1. W5MoAl2 [P-4m2]: optB86b-vdW density of states within about 0.4 eV of the Fermi energy 0.406 states/eV per atom